We ran a collision-limit estimate on ωB97M(2)//PBE0-D3(BJ) on the gas-phase reaction CoCp(C4H6) → CoCp + butadiene (C4H6: butadiene) (remark: not checked against measurements; far from the other functionals) and found that its upper bound on log10(k∞/s⁻¹) at 200 °C is -25.6, its upper bound on log10(k∞/s⁻¹) at 300 °C is -17.6 and its upper bound on log10(k∞/s⁻¹) at 400 °C is -12.0. We ran a collision-limit estimate on r2SCAN-D4//PBE0-D3(BJ) on the gas-phase reaction AuMe(PEt3) → AuMe + PEt3 (remark: not checked against measurements) and found that its upper bound on log10(k∞/s⁻¹) at 200 °C is -4.8, its upper bound on log10(k∞/s⁻¹) at 300 °C is -0.9 and its upper bound on log10(k∞/s⁻¹) at 400 °C is 1.9. When the gas-phase reaction SbCl3(PMe3) → SbCl3 + PMe3 is calculated with a collision-limit estimate on ωB97M-V//PBE0-D3(BJ) (remark: not checked against measurements; at the collision or kT/h limit), the upper bound on log10(k∞/s⁻¹) at 300 °C is 13.1 and the upper bound on log10(k∞/s⁻¹) at 400 °C is 13.1. We ran a collision-limit estimate on PBE0-D3(BJ) on the gas-phase reaction Al(SiH3)Cl2 → AlCl2 + SiH3 (remark: not checked against measurements) and found that its upper bound on log10(k∞/s⁻¹) at 200 °C is -13.1, its upper bound on log10(k∞/s⁻¹) at 300 °C is -7.6 and its upper bound on log10(k∞/s⁻¹) at 400 °C is -3.8. We ran a collision-limit estimate on ωB97M(2)//PBE0-D3(BJ) on the gas-phase reaction TeCl(SMe) → TeCl + SMe (remark: not checked against measurements; spin-orbit coupling is treated only roughly) and found that its upper bound on log10(k∞/s⁻¹) at 200 °C is -6.8, its upper bound on log10(k∞/s⁻¹) at 300 °C is -2.6 and its upper bound on log10(k∞/s⁻¹) at 400 °C is 0.3. We ran a collision-limit estimate on ωB97M-V//PBE0-D3(BJ) on the gas-phase reaction SiMe3(StBu) → SiMe3 + StBu (remark: not checked against measurements) and found that its upper bound on log10(k∞/s⁻¹) at 200 °C is -22.6, its upper bound on log10(k∞/s⁻¹) at 300 °C is -15.3 and its upper bound on log10(k∞/s⁻¹) at 400 °C is -10.1. We ran a collision-limit estimate on ωB97M(2)//PBE0-D3(BJ) on the gas-phase reaction PtCl3 → PtCl2 + Cl (remark: not checked against measurements; spin-orbit coupling is treated only roughly) and found that its upper bound on log10(k∞/s⁻¹) at 200 °C is -5.1, its upper bound on log10(k∞/s⁻¹) at 300 °C is -1.6 and its upper bound on log10(k∞/s⁻¹) at 400 °C is 0.9. When the gas-phase reaction IrCp(CO)(NCMe) → IrCp(NCMe) + CO (NCMe: acetonitrile) is calculated with a collision-limit estimate on CCSD(T)//PBE0-D3(BJ) (remark: not checked against measurements), the upper bound on log10(k∞/s⁻¹) at 200 °C is -10.7, the upper bound on log10(k∞/s⁻¹) at 300 °C is -5.6 and the upper bound on log10(k∞/s⁻¹) at 400 °C is -1.9. We ran a collision-limit estimate on PBE0-D3(BJ) on the gas-phase reaction SiH3(NiPr2) → SiH2(NiPr2) + H (remark: not checked against measurements) and found that its upper bound on log10(k∞/s⁻¹) at 200 °C is -22.0, its upper bound on log10(k∞/s⁻¹) at 300 °C is -15.2 and its upper bound on log10(k∞/s⁻¹) at 400 °C is -10.4. When the gas-phase reaction SiCl3I → SiCl2I + Cl is calculated with a collision-limit estimate on CCSD(T)//PBE0-D3(BJ) (remark: not checked against measurements), the upper bound on log10(k∞/s⁻¹) at 200 °C is -30.6, the upper bound on log10(k∞/s⁻¹) at 300 °C is -22.2 and the upper bound on log10(k∞/s⁻¹) at 400 °C is -16.3. When the gas-phase reaction BCl2(NEtMe) → BCl2 + NEtMe is calculated with a collision-limit estimate on ωB97M(2)//PBE0-D3(BJ) (remark: not checked against measurements), the upper bound on log10(k∞/s⁻¹) at 200 °C is -38.5, the upper bound on log10(k∞/s⁻¹) at 300 °C is -28.3 and the upper bound on log10(k∞/s⁻¹) at 400 °C is -21.2. We ran a collision-limit estimate on PBE0-D3(BJ) on the gas-phase reaction ZrCl4(SMe2) → ZrCl4 + Me2S (remark: not checked against measurements) and found that its upper bound on log10(k∞/s⁻¹) at 200 °C is 9.4, its upper bound on log10(k∞/s⁻¹) at 300 °C is 10.8 and its upper bound on log10(k∞/s⁻¹) at 400 °C is 11.8.